First-principles data

Q: What does DFT-r2SCAN give for ZrBeB in P-6m2?
A: The ρ is 5.23 g/cm³, the ΔE vs. competing phases is 5 meV per atom, the cohesive energy is 5.86 eV/atom and the Fermi-level density of states is 0.35 per eV per atom.

Task: estimate the DFT-PBE result for ThCr2Si2-type KNi2Se2.
Answer: ρ 5.09 g/cm³, ΔE vs. competing phases 52 meV per atom, cohesive energy 3.64 eV/atom and Fermi-level density of states 1.18 per eV per atom